CFeMn2Zn in No. 123 was studied in PBEsol+SOC, where its DOS within ~0.2 eV of EF equals 0.913 states/eV per atom, its maximum local spin moment equals 2.232 μ_B and its highest atom-resolved orbital moment mL in absolute value equals 0.063 μ_B.